Calculated properties

compound  space group  functional  density ρ [g/cm3]  E_hull (compound itself excluded from the hull) [meV atom⁻¹]  crystal binding energy relative to isolated atoms [eV/atom]  DOS at the Fermi level [per eV per atom]
Cu2Co15Lu2  C2/m  DFT (r2SCAN)  9.56  43  4.65  0.70